CaPd2Sn (R-3m)
functional: DFT-PBEsol
DOS within ~0.2 eV of EF: 0.487 states/eV per atom
average band velocity magnitude at EF: 7.131 10⁵ m/s
Voigt–Reuss–Hill shear modulus: 30.66 GPa
VRH-averaged elastic modulus E: 76.46 GPa
elastic constant C11: 167.2 GPa
elastic constant C12: 79.41 GPa